DFT results

Mg solute at the Σ5(001) twist GB in bcc Mo, substitutional at Mo site, 1.01 solute atoms/nm²
functional: PBEsol + Landauer transport
remark: the same calculation in r2SCAN missed its lab check on pure metals' clean boundaries; may not be converged
solute-induced increase in specific grain boundary resistance: -0.020 fΩ m²
specific resistance: 1.05 fΩ m²
⟨R⟩, average electron reflection probability: 57.3 %
Landauer conductance divided by cross-sectional area: 0.5439 ×10¹⁵ S/m²

Al substituting for Ni at the Σ7 (321)[-111] symmetric tilt grain boundary in CsCl-type NiAl, 1.09 solute atoms per nm²
functional: PBEsol + Landauer transport
remark: the same calculation in r2SCAN missed its lab check on pure metals' clean boundaries; may not be converged
solute-induced increase in specific grain boundary resistance: 0.039 fΩ m²
specific resistance: 0.749 fΩ m²
⟨R⟩, average electron reflection probability: 44.0 %
Landauer conductance divided by cross-sectional area: 0.5872 ×10¹⁵ S/m²

P substituting for Ru at the Σ3 (112)[1-10] symmetric tilt grain boundary in CsCl-type RuAl, 1.15 at/nm² of solute
functional: LAK + Landauer transport
remark: the same calculation in r2SCAN missed its lab check on pure metals' clean boundaries; may not be converged
solute-induced increase in specific grain boundary resistance: 0.381 fΩ m²
specific resistance: 1.08 fΩ m²
⟨R⟩, average electron reflection probability: 59.5 %
Landauer conductance divided by cross-sectional area: 0.5520 ×10¹⁵ S/m²

Al at the Σ7 (111) twist grain boundary in fcc Cu, substitutional at Cu site, 2.58 solute atoms/nm²
functional: LAK + Landauer transport
remark: the same calculation in r2SCAN missed its lab check on pure metals' clean boundaries; the solute changed the boundary's structure; may not be converged
solute-induced increase in specific grain boundary resistance: 0.033 fΩ m²
specific resistance: 0.138 fΩ m²
⟨R⟩, average electron reflection probability: 13.3 %
Landauer conductance divided by cross-sectional area: 0.9672 ×10¹⁵ S/m²

interstitial S at the (10 -6 -4 1)/(8 -6 -2 -9) asymmetric grain boundary (70°) of hcp Ru, MLFF-screened site, rank 2 out of 76 counting from the most stable, areal solute concentration 0.99 atoms/nm²
functional: r²SCAN + Landauer transport
remark: this method missed its lab check on pure metals' clean boundaries; the solute changed the boundary's structure
solute-induced increase in specific grain boundary resistance: 0.033 fΩ m²
specific resistance: 0.793 fΩ m²
average reflection probability R for electrons incident from the (10 -6 -4 1) grain: 52.7 %
average reflection probability R for electrons incident from the (8 -6 -2 -9) grain: 58.4 %
Landauer conductance divided by cross-sectional area: 0.7011 ×10¹⁵ S/m²

Al at the Σ5 (001) twist grain boundary in fcc Ir, substituting for Ir, 2.71 solute atoms per nm²
functional: PBEsol+SOC + Landauer transport
remark: the same calculation in r2SCAN missed its lab check on pure metals' clean boundaries; may not be converged
solute-induced increase in specific grain boundary resistance: 0.119 fΩ m²
specific resistance: 0.730 fΩ m²
⟨R⟩, average electron reflection probability: 58.4 %
Landauer conductance divided by cross-sectional area: 0.7998 ×10¹⁵ S/m²

Ti at the coherent twin boundary of a Σ3 (111)[1-10] symmetric tilt bicrystal of fcc Rh, substitutional at Rh site, 5.33 solute atoms/nm²
functional: r²SCAN + Landauer transport
remark: this method missed its lab check on pure metals' clean boundaries; may not be converged
solute-induced increase in specific grain boundary resistance: 0.239 fΩ m²
specific resistance: 0.313 fΩ m²
⟨R⟩, average electron reflection probability: 40.9 %
Landauer conductance divided by cross-sectional area: 1.310 ×10¹⁵ S/m²

zinc on the Si sublattice at the Σ11 (113)[1-10] symmetric tilt grain boundary in fluorite CoSi2, 2.13 at/nm² of solute
functional: r²SCAN + Landauer transport
remark: this method missed its lab check on pure metals' clean boundaries; may not be converged
solute-induced increase in specific grain boundary resistance: -0.66 fΩ m²
specific resistance: 1.33 fΩ m²
⟨R⟩, average electron reflection probability: 51.6 %
Landauer conductance divided by cross-sectional area: 0.3882 ×10¹⁵ S/m²